| compound | symmetry | case | functional | remark | result |
|---|---|---|---|---|---|
| gas-phase reaction As(NHMe)3 → AsH(NHMe)2 + HN=CH2 | - | - | CCSD(T)//PBE0-D3(BJ) | not checked against measurements | one-step activation enthalpy at 298 K 221.6 kJ mol⁻¹ |
| amorphous In-Ga oxide (In:Ga = 1:1) | - | O atom (bonded to 4 In; 2.67 Å from the defect) at an O vacancy (charge 0; the missing O was bonded to 3 In; nearest metals In at 1.8 Å, In at 2.0 Å, In at 2.0 Å, Ga at 3.2 Å and In at 3.6 Å) | DFT-r2SCAN | not checked against measurements; a learned potential made the glass; with the core hole its sign may differ | initial-state oxygen 1s core-electron binding energy minus its mean value in the film without defects 0.23 eV; initial-state ΔBE(O 1s) vs. the same atom without the defect 0.30 eV |
| the reaction 14 Al(CH3)2Cl(g) + TiI4(g) → Al3Ti(s) + 7 Al(CH3)Cl2(g) + 4 AlI(g) + 21 CH3(g) | - | - | r²SCAN+rVV10//rev-vdW-DF2 | this method missed its lab check, putting depositions too far uphill | reaction energy without zero-point or thermal corrections 41.71 eV; free energy change of the reaction at 200 °C, 1 bar of each gas 29.16 eV; free energy change of the reaction at 300 °C, 1 bar of each gas 26.96 eV; free energy change of the reaction at 400 °C, 1 bar of each gas 24.77 eV |
| a-InGaZnO (In:Ga:Zn = 1:2:1) | - | O atom (neighbours Ga at 1.88 Å (which has 4 O), Ga at 1.92 Å (5 O), Ga at 1.93 Å (4 O), Zn at 2.30 Å (5 O); 2.41 Å from the defect) at interstitial H (charge -1; as H on metal; nearest metals Ga at 1.7 Å, Zn at 1.7 Å, Ga at 2.5 Å, Zn at 2.7 Å and Ga at 3.0 Å) | r²SCAN ΔSCF | not checked against measurements; a learned potential made the glass; usually not the lowest form at this charge; includes a lasting rearrangement of the glass; without the cell's charged background, about 0.2 eV higher per unit of positive charge | O 1s BE shift vs. mean O BE of the defect-free film 0.26 eV |
| amorphous-phase InGaZnO$_{4}$ | - | In atom (bonded to 5 O; 2.91 Å from the defect) at an O vacancy (charge 0; the missing O was bonded to 3 In and 1 Zn; nearest metals In at 1.3 Å, In at 2.1 Å, Zn at 2.2 Å, In at 2.9 Å and Ga at 3.0 Å) | LAK on r²SCAN geometries | such values missed their lab check, which had only other elements; a learned potential made the glass | ¹¹⁵In NQCC (C_Q) -307 MHz |
| amorphous Si$_{3}$N$_{4}$ with 4.3×10¹⁴ cm⁻² NH$_{2}$ and 4.3×10¹⁴ cm⁻² NH | - | bis(ethylcyclopentadienyl)ruthenium adsorbed on a full inhibitor layer of benzotriazole (bound by benzotriazole + NH2* → C6H4N3* + NH3; 3.4 per nm²), less one molecule per cell,, 1.16 nm² periodic slab model | transition-state theory on r²SCAN+rVV10 | not checked against measurements; one patch of a glass that a learned potential made; the slab has a lower form; with estimated vibrations | Arrhenius activation energy for molecular desorption (250 °C) 0.98 eV; log10 of the prefactor of molecular desorption in s⁻¹ at 250 °C 18.2; log10 of the rate constant for non-dissociative desorption in s⁻¹ at 150 °C 6.5; log10 of the rate constant for non-dissociative desorption in s⁻¹ at 250 °C 8.8; log10 of the rate constant for non-dissociative desorption in s⁻¹ at 350 °C 10.3 |
| initially clean TiN(100) after O-for-N substitution at 11.2 nm⁻² | - | in-plane supercell area: 0.71 nm2 | r²SCAN+rVV10 | the slab may be too thin | broken back-bond count per simulation cell 0.0 |
| otherwise H-covered Si(001)-2×1 | - | reaction SiCl4(g) → SiCl3* + Cl* (dissociative adsorption) at neighbouring atoms of two dimers in one row (bare Ge and bare Ge), 2.36 nm² cell | RPBE//r²SCAN+rVV10 | r2SCAN+rVV10 missed its lab check on barriers; a barrierless path may exist | ΔE‡ (from the adsorbed state) 0.44 eV; transition-state energy relative to the separated reactants 0.66 eV; reverse barrier height E$_{b}$,rev 1.77 eV; overall energy barrier (largest rise from any state to a later one) 0.66 eV |
| NiLuGe | Pnma | r²SCAN geometry, b < a < c setting | r²SCAN with spin–orbit coupling | - | Sharvin conductance per unit area through the (001) plane 0.342 ×10¹⁵ S/m²; Sharvin conductance per unit area through the (100) plane 0.408 ×10¹⁵ S/m²; Sharvin conductance per unit area through the (010) plane 0.609 ×10¹⁵ S/m²; Sharvin conductance per unit area through the (110) plane 0.553 ×10¹⁵ S/m²; Sharvin conductance per unit area through the (101) plane 0.385 ×10¹⁵ S/m²; Sharvin conductance per unit area through the (011) plane 0.560 ×10¹⁵ S/m² |
| Pt(001)/P4mm-PbTiO$_{3}$(001)/Pt(001) junction in short circuit | - | 17 cation planes thick, ending in TiO2, fcc Pt strained to fit the film, abrupt single-domain model, at the interface that the polarization points toward | r²SCAN+rVV10 | not checked against measurements | out-of-plane separation Δz between the film's outermost cations and the electrode's terminating plane 2.05 Å; vertical buckling in the electrode's terminating layer at the interface 0.00 Å; electrode Bader charge (half nearest the interface) -2.00 e/nm²; mean QTAIM charge of the outermost O atoms in the film -1.18 e; largest outward offset of the film's O from its terminal cation layer -0.40 Å |
| reaction Al(Me-amd)* → Al* + Me-amd* on Al-terminated θ-CuAl2(001) precovered with 10.9 Al per nm² | - | 1.46 nm² cell, Me-amd: N,N'-dimethylacetamidinate | harmonic transition-state theory on optB88-vdW//rev-vdW-DF2 | the same calculation in rev-vdW-DF2 missed its lab check on clean surfaces' barriers; the surface itself rearranges; the saddle has no imaginary mode on a rigid slab | 200 °C forward rate constant, log10(k/s⁻¹) 6.9; 300 °C forward rate constant, log10(k/s⁻¹) 8.0; 400 °C forward rate constant, log10(k/s⁻¹) 8.8 |
| amorphous In-Zn oxide (In:Zn = 1:1) | - | O atom (bonded to 1 In and 2 Zn at 1.90 to 2.11 Å), defect-free, quenched sample 3 | HSE06 on r²SCAN geometries | such values missed their lab check; a learned potential made the glass | ¹⁷O quadrupole coupling C_Q (eQV_zz/h) 2.26 MHz |
| one Sn atom on free-standing monolayer h-BN with a four-atom hole (one N and its three neighbours) whose 6 rim atoms are replaced by O | - | - | rev-vdW-DF2 on r²SCAN+rVV10 geometries | the same calculation in r2SCAN+rVV10 missed its lab check | binding energy at the most stable site, relative to the free atom (positive = bound) 0.51 eV; penetration transition-state energy vs. free atom 0.64 eV; relative energy of the deepest site (zero: adatom on pristine sheet) 0.01 eV; energy of the penetration transition state referenced to the adatom on the pristine sheet 1.15 eV |
| cubic BAs | F-43m | interstitial C, charge +1, 1 unpaired electron, no free-carrier scattering, 1e20 defects/cm³ | HSE06 (partly with r²SCAN force constants) + T-matrix and Boltzmann transport | the same calculation in r2SCAN missed its lab check on dopants that give free carriers; leaves out scattering by the defect's spin or reorientation; from a small supercell, whose images affect the defect strongly | phonon thermal conductivity k$_{ph}$ at 300 K for a Casimir length of 20 nm 19.4 W/mK; phonon thermal conductivity k$_{ph}$ at 300 K for a Casimir length of 100 nm 51.9 W/mK; phonon thermal conductivity k$_{ph}$ at 300 K for a Casimir length of 1000 nm 98.1 W/mK |
| polar orthorhombic (Pca21) Hf$_{0.5}$Zr$_{0.5}$O$_{2}$ with La on 6.25% of the cation sites and compensating vacancies on 1.56% of the O sites | - | epitaxially strained to the (111) plane of the polar phase at -3% biaxial strain, in its own lowest-energy orientation, single Hf$_{15}$Zr$_{15}$La$_{2}$O$_{63}$ SQS | r²SCAN+rVV10 | not checked against measurements | shortest pseudocubic lattice parameter 5.038 Å; pseudocubic lattice parameter b$_{pc}$, with a$_{pc}$ ≤ b$_{pc}$ ≤ c$_{pc}$ 5.077 Å; longest pseudocubic lattice constant 5.214 Å |
| ($\bar{3}$01) twin interface in beta-Ga$_{2}$O$_{3}$ | - | - | DFT-HSE06 | not checked against measurements | interfacial energy of the grain boundary 1.044 J m-2 |